First-principles data

InTe (20$\bar{2}$3) in P6$_3$/mmc; r2SCAN+rVV10; work function: 4.4 eV